Computed values

Calculations on HgMnS2 [P-4m2] with HSE06 hybrid DFT yield a calculated band gap Eg of 2.0 eV.